| formula | case | functional | refractive index at 220 nm, if that lies below the direct gap | birefringence at 220 nm, if that lies below the direct gap |
|---|---|---|---|---|
| frankdicksonite (barium fluoride) | gap: HSE06, wavelength: 220, thickness: 500 | r2SCAN with independent particles and HSE06's gap, at 220 nm | 1.57 | 0.000 |